Simulation summary

Crystal	Symmetry	System	Theory	Remark	Result	experimental value
SmTlSe2	R-3m	-	DFT-PBEsol	-	volume per atom 28.8 Å3/atom	-
CaKCl$_{3}$	#63	Na$_\text{Ca}$, sublattice concentration 1/6	DFT-PBEsol	doubtful: the moment doesn't fit the electron count, so bands are partly filled on this k-mesh	net spin magnetic moment per cell 0.803 Bohr magnetons; largest atomic spin magnetic moment 0.124 Bohr magnetons	-
CaGeO$_{3}$ perovskite	#62	Pb$_\text{Ge}$, sublattice concentration 1/8	AM05	-	computed largest spacing between adjacent energy levels near the Fermi level 2.039 eV; computed energy gap between occupied and unoccupied states 2.039 eV	-
H2HgNCl	Pmma	-	r2SCAN+D3(BJ)	-	bulk elastic modulus 38 GPa	-
SrSnO3	Imma	-	DFT-HSE06	-	computed largest spacing between adjacent energy levels near the Fermi level 3.483 eV; computed energy gap between occupied and unoccupied states 3.483 eV	SrSnO3 (perovskite, Pnma): optical gap = 4.06 eV
Ta3RuSe8	Cm	neutral Ru-on-Se antisite (site 1 of 4), 24-atom cell, from the pure elements	PET-OMAD-S (machine-learned potential)	doubtful: it includes the strain energy of another functional's geometry	energy of formation 3.88 eV	-
RhCo$_{5}$Mn$_{2}$Ti$_{8}$	#139	-	PET-OMat-S (machine-learned potential)	-	E$_{form}$ -0.44 eV atom⁻¹	-
Sc$_{3}$Si	#62	Vac$_\text{Sc}^{×}$ (3-fold site), 32-atom host supercell	DFT-r2SCAN	-	mean radial shift ⟨Δr⟩ of the defect's first neighbours (negative if inward) -0.010 Å; maximum displacement of a host atom from its unrelaxed position 0.218 Å	-
CaZnGa3	I-4m2	(100) surface, 8.3 Å film	DFT (LDA)	doubtful: it includes the strain energy of another functional's geometry	surface energy 1.07 J/m^2	-
NiPtO$_{2}$	-	(11-20)-oriented slab, ca. 7 Å thick, in the ordered crystal's own setting, outermost Ni sites occupied by Cr	DFT-r2SCAN	-	net magnetization 0.44 μB/atom	-
CuGeSiP$_{3}$	#8	(0 1 0) surface, thickness t = 5.6 Å	DFT-r2SCAN	-	surface energy 0.91 J/m^2	-
RuScK$_{2}$O$_{6}$	#225	-	PBEsol+DMFT	-	largest persistent d-electron local moment in the paramagnet 0.372 Bohr magnetons; maximum instantaneous local moment of a d shell 1.733 Bohr magnetons	-
ordered InP$_{0.5}$Sb$_{0.5}$	#11	-	BEEF-vdW	doubtful: it includes the strain energy of another functional's geometry	E$_{form}$ 0.14 eV atom⁻¹	-
ordered Zn0.5Hg0.5Te0.125S0.125Se0.75	Pm, #6	-	DFT-r2SCAN	-	volume per atom 26.3 Å3/atom	-
YZnSn2	-	(100) film, about 9 Å thick, with In for the outermost Sn	DFT-PBEsol	-	average nearest-neighbor distance ⟨d$_{NN}$⟩ 2.947 Å; separation of the outermost nuclei along the surface normal 7.080 Å; nearest-neighbour separation between a substitutional atom and the host film 2.991 Å	-
NbRhO$_{4}$	-	(001)-oriented slab, ca. 13 Å thick, in the ordered crystal's own setting, outermost O sites occupied by S	TM	-	computed minimum vertical band gap 0.508 eV	-